{"compound": "LaCu2Ge2", "space_group": "I4/mmm", "method": "LDA (VWN)", "electronic density of states near the Fermi level (within about 0.2 eV) [states/eV per atom]": 0.293}
{"compound": "hcp silver", "space_group": "P6₃/mmc", "method": "DFT-PBE", "electronic density of states near the Fermi level (within about 0.2 eV) [states/eV per atom]": 0.288, "⟨vF⟩ [10⁵ m/s]": 12.96}
{"compound": "Mo₃Ti", "space_group": "Cmmm", "method": "DFT-PBEsol", "electronic density of states near the Fermi level (within about 0.2 eV) [states/eV per atom]": 0.874, "⟨vF⟩ [10⁵ m/s]": 4.554, "G_Hill [GPa]": 93.64, "E_Hill [GPa]": 247.5, "ν_VRH": 0.322, "aggregate compressional wave velocity VP [km s⁻¹]": 6.266}
{"compound": "PdCo2PtGe2", "space_group": "P-6m2", "method": "DFT-PBEsol", "electronic density of states near the Fermi level (within about 0.2 eV) [states/eV per atom]": 0.860, "spin polarization around the Fermi energy [%]": -47.47, "maximum local spin moment [μB]": 1.244}